wurtzite GaN with Lu on 8.33% of the cation sites, (0001) film at +1% biaxial strain, one quasi-random Ga44Lu4N48 cell, uniform polarization reversal through the layered hexagonal structure
functional: r2SCAN
remark: not checked against measurements
ΔEsw (switching barrier): 462.6 meV per formula unit
relative energy of the reversed state (initial state = 0, dopants not redistributed): 0.1 meV per formula unit
spontaneous polarisation along c, taken as half the switched charge: 124.2 μC/cm²